a-InGaZnO4 at a low density of 5.24 g/cm³, Zn atom (bonded to 4 O at 1.89 to 2.01 Å), defect-free, melt-quenched sample 8 by LAK on r2SCAN geometries (remark: such values missed their lab check; a learned potential made the glass) → ⁶⁷Zn quadrupolar coupling constant C_Q 22.8 MHz